Calculated properties

| compound | space group | system | method | lowest zone-center optical phonon frequency (negative if imaginary) [cm⁻¹] |
|---|---|---|---|---|
| C18H10Cl2 | P-1 | pressure: 4 GPa | rVV10 | 31.83 |